DFT results

| Compound | Space group | Case | Method | Remark | Result |
|---|---|---|---|---|---|
| tantalum molybdenum silicide (TaMoSi) | Ima2 | (010) surface plane, film 12.0 angstroms in thickness | BEEF-vdW | doubtful: it includes the strain energy of another functional's geometry | specific surface energy 3.05 J/m² |
| TaIr2 | Cmmm | (010) surface, 18.0 Å film | SCAN+rVV10 | - | electronic density of states near the Fermi level (within about 0.2 eV) 0.516 states/eV per atom |
| Hf2CrN3 | I4/mmm | (001) surface, 19.7 Å film | DFT (PBEsol) | - | calculated VBM–CBM gap 0.00 eV |
| intermetallic Cu6Zn5Al | Cmmm | - | DFT (PBEsol) | without LO-TO splitting | highest optical phonon frequency at Γ 294 cm^-1 |